HSE06 predicts that AgNO3 (R3m) has a magnetization M of 0.00 μB per atom.

r2SCAN gives Mg$_3$Au (P$\bar{3}$c1) a magnetization M of 0.00 μB per atom.

r2SCAN predicts that SrGa$_2$S$_4$ (Fddd) has a magnetization M of 0.00 μB per atom.

r2SCAN gives Mo$_2$As$_3$P (Cm) a magnetization M of 0.00 μB per atom.

r2SCAN+rVV10 predicts that Hf$_3$ZrO$_8$ (I$\bar{4}$2m) has a magnetization M of 0.00 μB per atom.

r2SCAN+rVV10 gives WC-type HfS a magnetization M of 0.00 μB per atom.

r2SCAN predicts that Ti$_2$ZnN (Cmcm) has a magnetization M of 0.00 μB per atom.

r2SCAN+rVV10 gives ScGaO$_3$ (P6$_3$cm) a magnetization M of 0.00 μB per atom.

PBE0 gives CaZr(BO$_3$)$_2$ (R$\bar{3}$) a magnetization M of 0.00 μB per atom.

r2SCAN gives Gd$_{11}$YAl$_{20}$O$_{48}$ (F222) (remark: the magnetic order is undecided) a magnetization M of 0.09 μB per atom.

r2SCAN gives LaIr4In6 (I-42m) a magnetization M of 0.00 μB per atom.

r2SCAN predicts that CuMg$_2$GaS$_4$ (I$\bar{4}$2m) has a magnetization M of 0.00 μB per atom.

r2SCAN+rVV10 predicts that MgCd$_3$Se$_4$ (Pmn2$_1$) has a magnetization M of 0.00 μB per atom.

r2SCAN predicts that SrGeO$_3$ (P$\bar{1}$) has a magnetization M of 0.00 μB per atom.

r2SCAN predicts that TaPd$_{12}$Sn$_3$ (Im$\bar{3}$m) has a magnetization M of 0.00 μB per atom.

HSEsol predicts that Ba$_{16}$ZrTi$_7$Se$_{32}$ (Cm) has a magnetization M of 0.00 μB per atom.

r2SCAN gives Ni$_3$PtGe$_4$ (P2$_1$/m) a magnetization M of 0.00 μB per atom.

r2SCAN gives Ca$_9$Sn$_3$O$_2$ (P$\bar{3}$m1) a magnetization M of 0.00 μB per atom.

HSE06 gives GaNbO$_3$ (C2/m) a magnetization M of 0.00 μB per atom.

r2SCAN gives K$_2$CuAs (Cmcm) a magnetization M of 0.00 μB per atom.

r2SCANh gives Ag$_{16}$ScGa$_7$B$_8$S$_{32}$ (I$\bar{4}$) a magnetization M of 0.00 μB per atom.

r2SCAN gives Sr2Rh3Ge5 (Ibam) a magnetization M of 0.00 μB per atom.

r2SCAN predicts that Ba3Pd4P4 (Pmmm) has a magnetization M of 0.00 μB per atom.

r2SCAN predicts that CsCl-type CoGa has a magnetization M of 0.00 μB per atom.

r2SCAN+rVV10 predicts that NiAs-type IrSb has a magnetization M of 0.00 μB per atom.

r2SCAN+rVV10 gives LaLuO$_2$ (R$\bar{3}$m) a magnetization M of 0.00 μB per atom.

HSE06 predicts that LaAsO$_3$ (P2$_1$/m) has a magnetization M of 0.00 μB per atom.

rev-vdW-DF2 predicts that 1T-ZrS$_2$ has a magnetization M of 0.00 μB per atom.

r2SCAN+rVV10 gives Y5Ir2O12 (C2/m) a magnetization M of 0.00 μB per atom.

r2SCAN predicts that delafossite CuGaO2 (R-3m) has a magnetization M of 0.00 μB per atom.

r2SCAN+rVV10 predicts that Mg$_3$HgTe$_4$ (I$\bar{4}$2m) has a magnetization M of 0.00 μB per atom.

r2SCAN predicts that Ti$_3$Al$_3$C$_5$ (P6$_3$/mmc) has a magnetization M of 0.00 μB per atom.